With HSE06 ΔSCF on r2SCAN+rVV10 geometries, we obtain for a Br atom (in Br2Sn; bonded to Sn; one of 2 alike) of the adsorbed product of the step O-H* + O-SnBr3* → (O)2SnBr2* + HBr (earlier: SnBr4 binds at O-H and loses Br as HBr) on a-SiO2 functionalized with OH at 4.1 groups/nm² (areal coverage of 0.69 per square nanometer) (remark: its lab check passed, but had no case like this; one small patch, and a learned potential made the glass; the surface is metastable, as it has a lower form; the product may have lower forms) a binding energy E_b of the bromine 3d5/2 level with respect to the vacuum level of the surface without adsorbates (calibrated to one measured line) of 76.30 eV.